First-principles data

formula; case; theory; calculated bandgap energy [eV]
Bi₂Sb₂TeSe₅; 2D sheet; HSE06; 1.08